crystal & space group & method & cell volume per atom [Å^3/atom] \\
\hline
Pb2CdO2BrCl & Cm & r2SCAN+rVV10 & 22.1 \\
trigonal BaBiSb & P3m1 & r2SCAN+rVV10 & 37.7 \\
rhombohedral CaPd6Al12 & R-3m & r²SCAN & 17.0 \\
monoclinic GdPtF7 & P2_1/c & r²SCAN & 14.4 \\